At the HSE06 level, germanium-site silver (Ag_Ge) in α-germanium telluride (R3m) shows a distance from the Ag atom to its nearest neighbour, Te (charge -1) of 2.86 Å and a displacement of the Ag atom from the lattice site (charge -1) of 0.10 Å.